Calculated properties

| crystal | system | theory | remark | result |
|---|---|---|---|---|
| chalcopyrite CdSiAs2 | Ag_Cd, substitution level 1/8 | r2SCAN meta-GGA | - | unit cell dimension a 5.937 Å; unit cell dimension c 10.82 Å; average bond length at the dopant site (4 nearest neighbors) 2.584 Å; volume change per atom -0.560 % |
| L10 AuAg | (110)-oriented surface, 4.1 Å thin film | DFT (PBE) | doubtful | smallest interatomic separation 2.860 Å |